Simulation summary

crystal; space group; functional; average Se-site bond length (4 nearest neighbors) [Å]
Zn6Se5O; Pm; r²SCAN; 2.440
LiSeO3F; C2/m; r²SCAN+D3(BJ); 1.639